Simulation summary

1. ordered GeS0.25Se0.75, freestanding sheet: PBEsol cell parameter a 3.900 Å, unit-cell parameter b 8.040 Å, ⟨dNN⟩ 2.476 Å, thickness excluding van der Waals radii 2.691 Å, avg. distance from Se to its 3 NNs 2.612 Å